Simulation summary

clean anatase TiO2(101) surface, Xe atom (no bond to the surface) of reacted XeF2 (split into Xe (with no bond to the surface) and 2 × F (on Ti)), at a coverage of 0.86/nm²
functional: r2SCAN+rVV10
remark: other products may be lower
vertical offset Δz from the highest non-H atom of the pre-adsorption surface: 3.2 Å